Simulation summary

Crystal, Symmetry, System, Theory, Result
CaNiN, P42/mmc, "double counting: fixed, bands: r2scan, kelvin: 600, wavelength: 633", r2SCAN+DMFT at 600 K with no U on the anions and a fixed double counting, band gap in the paramagnetic state (DMFT optics) 0.0 eV; DMFT reflectance at 633 nm 31 %; optical absorption coefficient α at λ = 633 nm (DMFT) 24.4 per μm; DMFT optical spectral weight below 0.5 eV relative to band theory 81 %; solar absorptance αs of the smooth metallic surface (DMFT) 59 %; DMFT luminous transmittance of a 10 nm thick metallic film 61.7 %
MgTi4N5, C2/m, "double counting: following, bands: r2scan, kelvin: 600, wavelength: 633", r2SCAN+DMFT at 600 K with no U on the anions, "band gap in the paramagnetic state (DMFT optics) 0.0 eV; DMFT reflectance at 633 nm 43 %; optical absorption coefficient α at λ = 633 nm (DMFT) 31.9 per μm; DMFT optical spectral weight below 0.5 eV relative to band theory 91 %; solar absorptance αs of the smooth metallic surface (DMFT) 45 %; light transmittance τv (10 nm film, DMFT) 74.2 %"
MnPdGe, P-62m, "double counting: fixed, kelvin: 600, wavelength: 633", r2SCAN+DMFT at 600 K with a fixed double counting, band gap in the paramagnetic state (DMFT optics) 0.0 eV; DMFT reflectance at 633 nm 57 %; optical absorption coefficient α at λ = 633 nm (DMFT) 68.1 per μm; DMFT optical spectral weight below 0.5 eV relative to band theory 121 %; solar absorptance αs of the smooth metallic surface (DMFT) 41 %; DMFT luminous transmittance of a 10 nm thick metallic film 24 %
Fe6CoSi, R-3m, "double counting: fixed, bands: r2scan, kelvin: 600, wavelength: 5000", r2SCAN+DMFT at 600 K with a fixed double counting, band gap in the paramagnetic state (DMFT optics) 0.0 eV; DMFT reflectance at 5000 nm 85 %; optical absorption coefficient α at λ = 5000 nm (DMFT) 31.4 per μm; DMFT optical spectral weight below 0.5 eV relative to band theory 58 %; solar absorptance αs of a planar surface (DMFT) 35.1 %; DMFT luminous transmittance of a 10 nm thick metallic film 20 %
Mn4Fe2Ga3, P-3m1, "j: 0.3, double counting: fixed, bands: r2scan, kelvin: 600, wavelength: 5000", r2SCAN+DMFT at 600 K with J = 0.3 eV and a fixed double counting, band gap in the paramagnetic state (DMFT optics) 0.0 eV; DMFT reflectance at 5000 nm 86 %; optical absorption coefficient α at λ = 5000 nm (DMFT) 30.9 per μm; DMFT optical spectral weight below 0.5 eV relative to band theory 92 %; solar absorptance αs of the smooth metallic surface (DMFT) 41.2 %; DMFT luminous transmittance of a 10 nm thick metallic film 25 %
ScTi2N3, P-3m1, "double counting: following, bands: r2scan, kelvin: 600, wavelength: 5000", r2SCAN+DMFT at 600 K with no U on the anions, band gap in the paramagnetic state (DMFT optics) 0.0 eV; DMFT reflectance at 5000 nm 95 %; optical absorption coefficient α at λ = 5000 nm (DMFT) 52.2 per μm; DMFT optical spectral weight below 0.5 eV relative to band theory 97 %; solar absorptance αs of a planar surface (DMFT) 38.8 %; DMFT luminous transmittance of a 10 nm thick metallic film 74 %